Calculated properties

Within rVV10, a neutral native chlorine interstitial in β-MgCl2 (space group P-3m1, #164) ((0001)-oriented, in-plane biaxial strain of +1%, supercell size 72 atoms) is found to have a largest shift of a host atom of 0.320 Å.
A neutral oxygen vacancy (4-fold site) in tetragonal ordered Hf0.75Ti0.25O2 (space group I-42m, #121) (24-site supercell) was studied in GGA-PBEsol, where its largest shift of a host atom equals 0.214 Å.
Neutral nickel on the carbon site in tetragonal Ni2HfCaC2 (space group P-4m2, #115) (24-site supercell) was studied in LDA, where its largest shift of a host atom equals 0.311 Å.
Within GGA-PBEsol, a neutral native silicon interstitial in rhombohedral ordered Ge1.5Si1.5N4 (space group R3, #146) (28-site supercell) is found to have a largest shift of a host atom of 1.365 Å.
Within r²SCAN, a neutral native barium interstitial in hexagonal TiBaSi3O9 (space group P-6c2, #188) (28-site supercell) is found to have a largest shift of a host atom of 0.126 Å.
Within GGA-PBE, the neutral copper interstitial in tetragonal TiZr2HfO8 (space group I-4, #82) (24-site supercell) is found to have a largest shift of a host atom of 0.267 Å.
Within GGA-PBEsol, the neutral hydrogen interstitial in trigonal TaSiC2 (space group P3m1, #156) (36-site supercell) is found to have a largest shift of a host atom of 0.210 Å.
Within GGA-PBE, the neutral hydrogen interstitial in hexagonal TaHfN2 (space group P-6m2, #187) (36-site supercell) is found to have a largest shift of a host atom of 0.044 Å.
Within GGA-PBE, a neutral native copper interstitial in face-centered cubic Cu (27-site supercell) is found to have a largest shift of a host atom of 0.344 Å.
Within GGA-PBE, the neutral hydrogen interstitial in trigonal SnGe5 (space group P3m1, #156) (24-site supercell) is found to have a largest shift of a host atom of 0.550 Å.
The neutral hydrogen interstitial in rhombohedral ordered Ge0.9Si0.1 (space group R3m, #160) (40-site supercell) was studied in GGA-PBEsol, where its largest shift of a host atom equals 0.470 Å.
A neutral native silicon interstitial in R8 Si (space group R-3, #148) (32-site supercell) was studied in GGA-PBE, where its largest shift of a host atom equals 1.030 Å.